r2SCAN+U gives CaV₂O₅ in No. 59 a density of 3.69 g cm⁻³ and an energy relative to competing phases of -16 meV per atom. r²SCAN predicts that CePd2Sn3 in Pbcm has a density of 8.65 g cm⁻³, an energy relative to competing phases of -1 meV per atom, an E_coh per atom of 4.35 eV per atom and an electronic density of states at the Fermi level N(EF) of 0.41 per eV per atom.